Computed values

1. In-Ga-Zn oxide (amorphous, 2:1:2 metal atomic ratio), O atom (bonded to 1 In, 1 Ga and 1 Zn; 2.60 Å from the defect) at interstitial H (charge -1; as a hydroxyl; nearest metals Zn at 2.6 Å, In at 2.7 Å, In at 2.7 Å, Zn at 2.9 Å and In at 2.9 Å): LAK on r²SCAN geometries (remark: such values missed their lab check; a learned potential made the glass; it may ionize in a larger cell; metals trap two of the electrons, and in HSE06 such forms are almost never as stable as charge +1) ¹⁷O quadrupolar coupling constant C_Q 4.43 MHz
2. amorphous InGaZnO4, O atom (bonded to 1 In, 1 Ga and 2 Zn; 2.85 Å from the defect) at an O vacancy holding one H (charge -1; as H on metal; the missing O was bonded to 1 In, 1 Ga and 1 Zn; nearest metals In at 1.8 Å, Zn at 1.9 Å, Ga at 2.1 Å, In at 2.7 Å and In at 3.5 Å): r2SCAN (remark: such values missed their lab check; a learned potential made the glass; it may ionize in a larger cell; metals trap two of the electrons, and in HSE06 such forms are almost never as stable as charge +1) ¹⁷O quadrupolar coupling constant C_Q -1.26 MHz, quadrupole asymmetry parameter η 0.10